orthorhombic calcium zirconate in #62, neutral vacant O site by r²SCAN with the RPA's correction -> energy of a vacancy of O with the RPA's correction 7.27 eV